HSE06 predicts that interstitial Ir in 4H-SiC in P63mc (4H polytype, charge +2, spin 1/2, about Cs symmetry) (remark: this charge is never the stable one; sensitive to the k-mesh) has a total spin population on the C atoms of 0.27 electrons, a total spin population on the Ir atoms of 0.47 electrons and a total spin population on the Si atoms of 0.26 electrons.